Simulation summary

At the r2SCAN meta-GGA level, the (001) surface of RuPd2NiGe2 [P42/nmc] (12.7 Å film) shows a mean NN distance of 2.466 angstrom, a film thickness measured between the outermost atomic centers of 10.56 angstrom and a minimum atomic pair distance r_min of 2.415 angstrom.